Q: What does r2SCAN+rVV10 give for polar orthorhombic (Pca21) HfO2 with Mg on 6.25% of the cation sites and compensating vacancies on 3.12% of the O sites ((001) film at -2% biaxial strain, one quasi-random Hf30Mg2O62 cell, uniform polarization reversal through the tetragonal structure) (remark: the tetragonal structure is distorted)?
A: The mean anion travel with respect to the cation sublattice is 0.519 Å and the mean effective charge of an anion over its switching displacement is -2.03 e.

Task: estimate the DD-PBE0 on HSE06 geometries result for the Si_Zr-Ge_Zr complex in baddeleyite (ZrO2) (charge -1, spin 1/2, about C1 symmetry, nucleus: O with 3 Zr at 2.12 to 2.19 Å, 2.57 Å from the atom with the most spin) (remark: this charge is never the stable one).
Answer: isotropic hyperfine parameter a for ¹⁷O -71.1 MHz, anisotropic ¹⁷O hyperfine coupling constant b (A∥ = a + 2b) -13.0 MHz, eQV_zz/h at the ¹⁷O nucleus -0.57 MHz and spin-up minus spin-down electron count in the atom's Voronoi cell 0.094 electrons

Q: What does DFT-HSE06 give for the Se_Si-Pt_Si complex in Si (charge 0, spin 1, about C3v symmetry, nucleus: Si with 4 Si at 2.36 Å, 3.81 Å from the atom with the most spin, mean of 6 alike) (remark: the ground state is unsure; sensitive to the k-mesh; rough, as it's sensitive to the k-mesh; the isotropic part lacks core polarization)?
A: The ²⁹Si principal hyperfine coupling constant (smallest in magnitude) is -17.9 MHz, the intermediate-magnitude principal value of the ²⁹Si hyperfine tensor is -18.9 MHz and the ²⁹Si HF tensor principal value A_ii (largest in magnitude) is -24.3 MHz.

Task: estimate the HSE06 on r2SCAN+rVV10 geometries result for a bilayer of GaSe-type Ga2SSe (S-Ga-Ga-Se from the bottom) on HfS2 in AbC BccB stacking (sites lettered from the bottom, anions in capitals, strained to a common lattice) (remark: not checked against measurements).
Answer: valence band edge vs. the vacuum level above the top surface (at 0.17 of the way along Γ→K) -6.390 eV, wavefunction weight on layer 1 from the bottom at the valence band edge E_v 10 %, wavefunction weight on layer 2 from the bottom at the valence band edge E_v 90 %, E_CBM at M w.r.t. the vacuum above the top surface -4.708 eV, projected weight of the lowest-energy conduction band state on layer 1 from the bottom 100 % and projected weight of the lowest-energy conduction band state on layer 2 from the bottom 0.00 %

Task: estimate the DFT-r2SCAN result for an O atom (bonded to 2 Ga and 1 Zn; 2.73 Å from the defect) at an O vacancy holding one H (charge -1; as H on metal; the missing O was bonded to 2 Ga and 1 Zn; nearest metals Ga at 1.2 Å, Ga at 1.8 Å, Zn at 2.1 Å, Ga at 3.4 Å and Ga at 3.7 Å) in amorphous oxide of Ga and Zn in the atomic ratio 1:1 (remark: not checked against measurements; a learned potential made the glass; metals trap two of the electrons; without the cell's charged background, about 0.2 eV higher per unit of positive charge; with the core hole its sign may differ).
Answer: initial-state chemical shift of the O 1s binding energy from its mean in the defect-free film 0.11 eV and initial-state O 1s core-level binding energy shift relative to the same atom in the defect-free structure 0.19 eV

Task: estimate the HISS result for the V_C-Sc_Si complex in 4H-SiC (C_h–Si_k site pair, total magnetization 0 μ_B (q = -1) and 1 μ_B (q = -2)) (remark: the spin is unsure).
Answer: configuration coordinate displacement ΔQ for the -1/-2 transition 1.37 amu^½ Å and maximum atomic displacement between charge states -1 and -2 0.12 Å

Q: What does DFT-r2SCAN give for an O atom (bonded to 3 Ga; 2.09 Å from the defect) at interstitial H (charge -1; as a hydroxyl; nearest metals Ga at 2.3 Å, Ga at 2.7 Å, Ga at 2.7 Å, Ga at 2.7 Å and In at 2.8 Å) in amorphous In-Ga oxide (In:Ga = 1:5) (remark: such values missed their lab check; a learned potential made the glass; metals trap two of the electrons, and in HSE06 such forms are almost never as stable as charge +1; includes a lasting rearrangement of the glass)?
A: The NQCC C_Q for ¹⁷O is 5.02 MHz and the EFG asymmetry parameter η is 0.18.

Q: What does DFT-r2SCAN give for an O atom (bonded to 1 In and 3 Zn; 3.53 Å from the defect) at an O vacancy (charge +2; the missing O was bonded to 2 In and 2 Zn; nearest metals Zn at 2.1 Å, Zn at 2.2 Å, In at 2.3 Å, In at 2.8 Å and In at 3.3 Å) in amorphous In-Zn oxide (In:Zn = 1:1) (remark: such values missed their lab check; a learned potential made the glass)?
A: The NQCC C_Q for ¹⁷O is -1.17 MHz and the EFG asymmetry parameter η is 0.57.

Task: estimate the DFT-HSE06 result for Pt_Al in alpha-Al2O3 (R-3c) (net magnetization 1 μB (q = 0), 2 μB (q = -1)) (remark: such values missed their lab check).
Answer: Franck–Condon relaxation energy in charge state 0 after a vertical transition from charge state -1 1.63 eV, mean number of phonons emitted (Huang–Rhys factor) on relaxing in charge state 0 from the charge -1 geometry 29, effective vibrational energy ħΩ of the charge 0 state along the 0/-1 configuration coordinate 49 meV, Franck–Condon relaxation energy in charge state -1 after a vertical transition from charge state 0 1.73 eV, mean number of phonons emitted (Huang–Rhys factor) on relaxing in charge state -1 from the charge 0 geometry 33 and effective vibrational energy ħΩ of the charge -1 state along the 0/-1 configuration coordinate 45 meV

Task: estimate the r2SCAN+rVV10 result for a surface O atom (bonded to H and Si, and to Ta of the adsorbate; donating an H bond to O; 0.1 Å above the adsorbate-free surface's top heavy atom) beside intact adsorbed TaI5 on α-cristobalite SiO2(101) with 4.9 single silanols per nm² (coverage 0.61 per nm²).
Answer: d_O-H 0.98 Å, d_O-Si 1.69 Å, length of the O-Ta bond to the adsorbed species 2.30 Å and H···A contact length of the donated hydrogen bond (A = O) 2.18 Å

Task: estimate the DFT-r2SCAN result for N_i in bromellite (BeO) (in the most stable geometry along its diffusion pathway) (remark: not checked against measurements).
Answer: min eig(P_ij), elastic dipole tensor, q = -3, E_F − E_VBM = 0 (positive for expansion) 23.8 eV, intermediate principal component of the defect elastic dipole in charge state -3, Fermi energy at the valence-band maximum, positive for a defect that expands the host 34.4 eV and largest principal value of the elastic dipole tensor in charge state -3 with the Fermi level at the VBM (positive for lattice expansion) 42.7 eV

Task: estimate the PBEsol on HSE06 geometries result for the Si_As-Ga_As complex in GaAs (charge +1, spin 1, about Cs symmetry, nucleus: As with 4 Ga at 2.43 to 2.47 Å, 4.03 Å from the atom with the most spin, mean of 2 alike) (remark: the ground state is unsure; a mean over unlike nuclei or directions; not a gapped ground state in this method; the isotropic part lacks core polarization; in a test radical the isotropic part was over 25% off the all-electron value).
Answer: isotropic hyperfine coupling to arsenic-75 13.4 MHz and ⁷⁵As anisotropic hyperfine constant b (A∥ = a + 2b) 7.77 MHz

Task: estimate the r2SCAN+rVV10 result for the band of the antisymmetric C-H stretch of CH3 bonded to C (the highest in wavenumber of 3 such; 2 modes per cell) at the reacting site after the step ZnEt2 → ZnEt* + Et* on Rh(111) (clean) (1.0 nm² per periodic cell) (remark: such values missed their lab check in r2SCAN+rVV10; the product may have lower forms).
Answer: harmonic vibrational frequency (intensity-weighted average) 3037 cm-1, ν_anh (Morse estimate) 2904 cm-1 and harmonic frequency with H replaced by D 2247 cm-1

Q: What does DFT-HSE06 give for an O vacancy near the interface of amorphous HfO2 on amorphous Al2O3 (0.9 Å into the amorphous HfO2 from interface 1, at a site bonded to 1 Al + 2 Hf) (remark: one site in one model; a metastable level; the defect moves or rebonds away from this site; a nearby site is lower; a lower state of another sort isn't counted; not converged with the cell's size; a lower structure may be missing; this method missed its lab check)?
A: The E_t − E_v (+2/+1), a-HfO2 is 4.93 eV, the CTL (+2/+1) depth below the a-HfO2 CBM is 0.62 eV, the E_t − E_v (+2/+1), a-Al2O3 is 5.09 eV and the CTL (+2/+1) depth below the a-Al2O3 CBM is 0.35 eV.

Task: estimate the RPBE//rev-vdW-DF2 result for the reaction MoHCp(CO)3* → MoH(CO)3* + (Cp)* on Mo(110) precovered with 11.4 O per nm² (slab cell with a surface area of 1.75 nm²) (remark: the layer has a lower arrangement that the search missed; the barrier may be far too high, as the path may not begin at the reactant's lowest pose; the layer rearranges into a higher form than its reference, and a lower one may exist; DFT didn't follow the whole path).
Answer: E_a,app (from the gas-phase reactant) 4.26 eV

Task: estimate the HSE06 on r2SCAN+rVV10 geometries result for (Zn, Hf) co-doped layered hexagonal Al0.67Sc0.33N with 4.17% Zn and 4.17% Hf on the cation sites, layers held flat (fully relaxed, single Al28Sc16Hf2Zn2N48 SQS) (remark: not checked against measurements).
Answer: valence-band maximum relative to that of the wurtzite phase, aligned at the anions 0.91 eV and LUMO level relative to the wurtzite phase's LUMO, aligned at the anions -0.51 eV

Q: What does DFT-r2SCAN give for the AlN (0001) surface (P6_3mc) (wurtzite, relaxed 1×1 slab of 19.9 Å, separated between atomic planes 1.90 Å apart, Al-outermost on one side and N-outermost on the other) (remark: may depend on the slab's thickness)?
A: The electron work function (on the side cut with Al outermost) is 4.17 eV and the electron work function (on the side cut with N outermost) is 5.81 eV.

Task: estimate the r2SCAN molecular dynamics result for the recoil ejection of WO from the surface of O-modified W(110) (4.7 O nm⁻² added to the bare surface) (recoil of 16.07 eV along the outward normal given to the entire WO group with the ligands it shares with neighbours, 10 W–W, 1 W–O and 2 O–W bonds to the surface, W 1.15 Å beneath the top atom, cell area 0.85 nm², 0 K, one trajectory, leaving fragment counted as the kicked atoms and ligands that stayed on, excluding any that detached).
Answer: M_frag (atomic spheres) at 14.51 fs 0.00 μB, M_frag (atomic spheres) at 29.15 fs 0.00 μB, M_frag (atomic spheres) at 44.85 fs 1.31 μB, M_frag (atomic spheres) at 62.08 fs 2.72 μB, M_frag (atomic spheres) at 80.08 fs 2.99 μB and M_frag (atomic spheres) at 104.08 fs 3.02 μB

Task: estimate the HISS result for an O vacancy with added N near the interface of amorphous SiO2 on amorphous InGaZnO4 (2.2 Å into the amorphous InGaZnO4 from interface 2) (remark: one site in one model; a metastable level in HSE06; the glass itself may hold the carrier; includes a wider rearrangement of the stack; an unsure charge correction; the same calculation in HSE06 missed its lab check).
Answer: E_t − E_v (+2/+1), a-InGaZnO4 2.57 eV

Task: estimate the DD-PBE0 on HSE06 geometries result for the Sn_Hf-Al_Hf complex in monoclinic HfO2 (P2_1/c) (charge 0, spin 1/2, about C1 symmetry, nucleus: O with 1 Al at 1.85 Å and 2 Hf at 2.04 to 2.13 Å, 2.64 Å from the atom with the most spin) (remark: a lower, rearranged state exists).
Answer: isotropic hyperfine parameter a for ¹⁷O -6.65 MHz, anisotropic ¹⁷O hyperfine coupling constant b (A∥ = a + 2b) -6.61 MHz, eQV_zz/h at the ¹⁷O nucleus -1.07 MHz and spin-up minus spin-down electron count in the atom's Voronoi cell 0.036 electrons

Q: What does PBE0-D3(BJ)/SMD//B3LYP-D4 give for the aqueous reaction of water with the ZrO2 model cluster Zr(OH)3-OZr(OH)3 that breaks the Zr–O bond (no further explicit waters, etchant at 1 mol/L, hydrolysis) (remark: this method missed its lab check; the change with temperature is unreliable; the metal has fewer neighbors than in many solids, so may react far more easily than its film; the metal may hold too few waters; ωB97M-V's barriers on metals are below measured ones; forms with a further bridge, which can be much lower, were left out)?
A: The log10 of the per-bond transition state theory rate in s⁻¹ at 80 °C in pure H2O is 4.9 and the log10 of the per-bond transition state theory rate in s⁻¹ at 160 °C in pure H2O is 6.2.

Q: What does DFT-HSE06 give for an added O atom (bonded to 3 Al at 1.80 to 1.91 Å; 2.8 Å into the amorphous Al2O3 from the interface) at interstitial O (charge -2; 2.8 Å into the amorphous Al2O3 from the interface) in a stack of amorphous Al2O3 film on amorphous InGa3Zn2O8 (remark: one small model of the interface; includes a wider rearrangement of the stack)?
A: The ground-state O partial charge from intrinsic atomic orbitals is -0.94 e.

Task: estimate the RPBE//rev-vdW-DF2 result for the reaction Si2H6* → 2 SiH3* on Si-terminated IrSi(011) (axes b < a < c) precovered with 4.4 PF3 per nm² (slab cell with a surface area of 1.57 nm²) (remark: not checked against measurements; an adsorbed state may be short-lived).
Answer: reaction energy at infinite separation of the adsorbed species 0.42 eV

Task: estimate the DFT-r2SCAN result for Mn substituting for Si at the coincidence NiSi2–α-quartz interface (Si-terminated NiSi2(111), O-terminated SiO2(0001)) (one solute per 0.88 nm² of interface, lattice-matched at 7:4 surface cells with a 19.1° twist, mismatch strain of 2.4% and 2.4% taken up by SiO2) (remark: this method missed its lab check; an idealized interface, with no sites tried inside the SiO2; the partner has distorted; the conductor would break within itself first; the bare oxygen-rich face may have a lower form).
Answer: solute-induced change in the work of separation per solute atom in the Rice-Wang model, solute on the NiSi2 side after fracture (negative = embrittling) -0.52 eV and solute-induced change in the work of separation per unit area, with the solute left on the NiSi2 fracture surface -0.09 J m⁻²

Task: estimate the DFT-r2SCAN result for Au_Pt in PtAl2 (Fm-3m) (element-rich limits at μ_i = μ_i(pure element) or where a vacancy formation energy reaches zero, other compounds neglected) (remark: not checked against measurements).
Answer: Au impurity formation energy in the Pt-rich limit, referenced to bulk Au 1.37 eV and Au impurity formation energy in the Al-rich limit, referenced to bulk Au -1.53 eV

Q: What does LC-ωPBE-D3(BJ)/SMD//B3LYP-D4 give for the aqueous reaction SiF3-NHSi(NH2)3 + F⁻ (Si–N cleavage, SiN_x cluster model) (3 additional explicit water molecules, 1 M etchant, associative mechanism) (remark: this method missed its lab check; the change with temperature is unreliable; ωB97M-V's Si-N barriers are far below those from measured etch rates)?
A: The log10 of the pseudo-first-order Eyring rate constant per bond in s⁻¹ at 80 °C and 1 mol/L etchant is 4.2.

Q: What does PBE0-D3(BJ) on r2SCAN+rVV10 geometries give for the reaction Si-O + NH3 → Si-NH2 + H-O of one molecule with one Si-O bond in amorphous-phase HfSiO4 (for one 1.6 Å Si–O bond chosen for its low-energy transition state, attacked Si coordinated by 4 O, leaving O by 2 Si, Si–O–Si angle 130°) (remark: barely checked against measurements; a learned potential made the glass; probably about 0.2 eV too low, to judge by coupled cluster on molecules; the search is unsure in glasses with a metal; the attacked bond doesn't fully break)?
A: The energy of the activated complex relative to the free gas and the bare glass is 0.20 eV.

Q: What does DFT-HSE06 give for Rh_Ga in ordered Ga0.5Al0.5Sb (P-4m2) (ordered alloy, chemical potentials referenced to the elemental phases) (remark: a lower state may be missing; a hybrid suits this metal reservoir poorly; not checked against measurements)?
A: The formation energy (E_F = E_g/2) is 1.42 eV, the favoured charge state with the Fermi energy at the middle of the band gap is 0.00 e, the formation energy at the VBM for charge state +1 is 1.20 eV and the formation energy at the VBM for charge state 0 is 1.42 eV.

Q: What does PBEsol on r2SCAN geometries give for chromium diffusing by the vacancy mechanism in NbSi2 (P6_222) (substitutional on the Nb site, paired with V_Nb) (remark: not checked against measurements)?
A: The solute–vacancy binding energy (positive = attractive) is 0.28 eV.

Task: estimate the HISS result for a V_O filled by one H in amorphous In-Si-O, In:Si = 5:1 (remark: a learned potential made the glass; not checked against measurements; in r2SCAN it would probably ionise first at some sites).
Answer: std. dev. over sites of the lowest single-hop barrier, H from metal to hydroxyl, charge +1 0.58 eV and standard deviation over sites of the lowest single-hop migration barrier for H moving between metal atoms, charge state +1 0.57 eV

Q: What does r2SCAN+rVV10//rev-vdW-DF2 give for CHC(a) → C2(a) + H(a) on the Ir(100) facet (remark: not checked against measurements)?
A: The reaction energy at infinite separation of the adsorbed species is 0.70 eV.

Task: estimate the DFT-HSE06 result for Au_Ga in CuAu-I ordered In0.5Ga0.5As (alloy with ordered site occupancies, energetically preferred defect structure taken separately for each charge) (remark: not checked against measurements).
Answer: min eig(P_ij), elastic dipole tensor, q = -1, E_F − E_VBM = 0 (positive for expansion) -0.5 eV, intermediate principal component of the defect elastic dipole in charge state -1, Fermi energy at the valence-band maximum, positive for a defect that expands the host 2.4 eV and largest principal value of the elastic dipole tensor in charge state -1 with the Fermi level at the VBM (positive for lattice expansion) 2.4 eV